Simulation summary

1. Tl₂HSI in P4mm, No. 99: r2SCAN+SOC ΔH_f -0.45 eV per atom
2. SrCdO₂ in P4/mmm, No. 123: PBEsol ΔH_f -1.80 eV per atom
3. Sc₂ZrN₃ in Immm, No. 71: PET-OMAD-S (machine-learned potential) ΔH_f -2.10 eV per atom
4. Al₂SSe₂ in Imm2, No. 44: vdW-DF-cx (remark: doubtful: it includes the strain energy of another functional's geometry) ΔH_f -0.97 eV per atom
5. SrSnSe₂ in R-3m, No. 166: MS-B86bl ΔH_f -1.17 eV per atom
6. Pt₇Ni in Fm-3m, No. 225: LDA (remark: doubtful: it includes the strain energy of another functional's geometry) ΔH_f 0.01 eV per atom
7. In4P2AsSb in P3m1: SOGGA ΔH_f -0.08 eV per atom
8. V₂WSi₂ in P4/mbm, No. 127: PBEsol ΔH_f -0.44 eV per atom
9. CsTlCuAgBr3Cl in P1: PET-MAD-S 1.6 (machine-learned potential) ΔH_f -1.06 eV per atom
10. HfNbMn₂ in P4/mmm, No. 123: vdW-DF ΔH_f -0.17 eV per atom
11. Ru₂Ir₂Co in Immm, No. 71: LDA (remark: doubtful: it includes the strain energy of another functional's geometry) ΔH_f 0.05 eV per atom
12. Cd₂SnPbPSb₃ in P1, No. 1: LAK (remark: doubtful: it includes the strain energy of another functional's geometry) ΔH_f -0.07 eV per atom
13. Pd₂In₂Sn in P-3m1, No. 164: LDA (remark: doubtful: it includes the strain energy of another functional's geometry) ΔH_f -0.47 eV per atom
14. HfAl2 in Cmmm: PBEsol ΔH_f -0.44 eV per atom
15. InB3P4 in P-4m2: RPA@r2SCAN ΔH_f -0.19 eV per atom
16. HfTiZn4 in Pmmm: SevenNet-l3i5 (machine-learned potential) ΔH_f -0.26 eV per atom